First-principles data

1. Si(110) surface with all other sites capped by H, band of the antisymmetric deformation of SiH3 bonded to Si (2 modes per cell) at the reacting site before the step Si2H5* → SiH* + SiH4(g) (at two bonded surface atoms (Si-Si2H5 and Si-H)), in-plane cell area of 1.3 nm²: r²SCAN+rVV10 (remark: not checked against measurements; this method's intensities are noisy on Si and Ge, and weak ones by twofold or more) infrared intensity (per cell, field normal to the surface) 36 km/mol